crystal & symmetry & method & result \\
\hline
Zr₂PdCu₂ & P4/mbm & DFT (r2SCAN) & number of 4d electrons per zirconium atom in filled states 3.1; DOS-weighted average of E − EF over occupied Zr 4d states -2.22 eV; number of 4d electrons per palladium atom in filled states 9.3; DOS-weighted average of E − EF over occupied Pd 4d states -3.19 eV; number of 3d electrons per copper atom in filled states 9.6; DOS-weighted average of E − EF over occupied Cu 3d states -3.83 eV \\
Sc2ZrMoO8 & Cmmm & DFT (r2SCAN) & number of 3d electrons per scandium atom in filled states 1.1; centroid of the occupied Sc 3d PDOS (E_VBM = 0) -2.77 eV; number of 4d electrons per zirconium atom in filled states 1.7; centroid of the occupied Zr 4d PDOS (E_VBM = 0) -3.40 eV; number of 4d electrons per molybdenum atom in filled states 3.3; centroid of the occupied Mo 4d PDOS (E_VBM = 0) -4.69 eV \\
Li2EuGeO2S2 & C2 & DFT (r2SCAN) & number of 4p electrons per germanium atom in filled states 1.2; centroid of the occupied Ge 4p PDOS (E_VBM = 0) -6.73 eV; number of 2p electrons per oxygen atom in filled states 5.1; centroid of the occupied O 2p PDOS (E_VBM = 0) -5.63 eV; number of 3p electrons per sulfur atom in filled states 4.7; centroid of the occupied S 3p PDOS (E_VBM = 0) -4.47 eV \\
Mn₂Ti₃S₈ & C2/m & DFT (r2SCAN) & number of 3d electrons per manganese atom in filled states 5.3; centroid of the occupied Mn 3d PDOS (E_VBM = 0) -3.19 eV; number of 3d electrons per titanium atom in filled states 2.6; centroid of the occupied Ti 3d PDOS (E_VBM = 0) -3.38 eV; number of 3p electrons per sulfur atom in filled states 4.7; centroid of the occupied S 3p PDOS (E_VBM = 0) -3.31 eV \\
YPd15Sb4 & P4/mmm & DFT (r2SCAN) & number of 5p electrons per antimony atom in filled states 3.1; DOS-weighted average of E − EF over occupied Sb 5p states -5.01 eV \\
Rb₂CrCl₅·H₂O & Pnma & r²SCAN+U & number of 1s electrons per hydrogen atom in filled states 0.4; centroid of the occupied H 1s PDOS (E_VBM = 0) -7.62 eV; number of 3p electrons per chlorine atom in filled states 5.6; centroid of the occupied Cl 3p PDOS (E_VBM = 0) -1.27 eV \\
ZrHg₂In & P4/mmm & DFT (r2SCAN) & number of 4d electrons per zirconium atom in filled states 3.5; DOS-weighted average of E − EF over occupied Zr 4d states -1.72 eV; number of 5d electrons per mercury atom in filled states 9.9; DOS-weighted average of E − EF over occupied Hg 5d states -7.75 eV; number of 5s electrons per indium atom in filled states 1.4; DOS-weighted average of E − EF over occupied In 5s states -5.84 eV \\
MgGa & C2/m & DFT (r2SCAN) & number of 4s electrons per gallium atom in filled states 1.5; DOS-weighted average of E − EF over occupied Ga 4s states -5.99 eV; number of 4p electrons per gallium atom in filled states 2.8; DOS-weighted average of E − EF over occupied Ga 4p states -3.17 eV \\